gaseous V(SMe)4, name: tetrakis(methanethiolato)vanadium
functional: ωB97M-V//ωB97X-D3(BJ)
remark: not checked against measurements
electron affinity (vertical): 2.00 eV

gaseous Co(CO)(NO)(N2), name: carbonyl(dinitrogen)(nitrosyl)cobalt
functional: B2GP-PLYP-D3(BJ)//ωB97X-D3(BJ)
remark: not checked against measurements; this method's vertical and adiabatic electronic energies are in an impossible order, so at least one is poor
electron affinity (vertical): 0.78 eV

gaseous Cr(CO)4(NMe3), name: tetracarbonyl(trimethylamine)chromium
functional: r2SCAN-D4//ωB97X-D3(BJ)
remark: not checked against measurements
electron affinity (vertical): 1.01 eV
EA_ad: 1.42 eV
VDE of the anion: 1.73 eV